Simulation summary

| formula | space group | case | theory | remark | electron affinity [eV] |
|---|---|---|---|---|---|
| rhombohedral CdBr<sub>2</sub> (cadmium(II) bromide) | R-3m | two-dimensional crystal, 4 layers | MVS | - | 3.60 |
| ordered K<sub>0.5</sub>Na<sub>0.5</sub>GeAs | - | thin film exposing the (11-20) face, about 8 Å thick, with Li for the outermost Na | DFT-PBEsol | doubtful: the cells may differ in a second way, such as a distortion that only some of them made, so their differences needn't come from the stated change | 2.35 |
| Hf3TiS4Se4 | - | sheet | optB88-vdW | - | 5.59 |
| rhombohedral AlZnSbTe | R3m | (11-20) slab, 8.7 Å film | DFT-PBEsol | - | 3.89 |